First-principles data

Calculations on AgK2NaO2 (P-4m2) with WC yield a volume per atom of 16.8 Å³ per atom. Calculations on L21 AlCo2Cr with DFT-HSE06 yield a volume per atom of 11.5 Å³ per atom.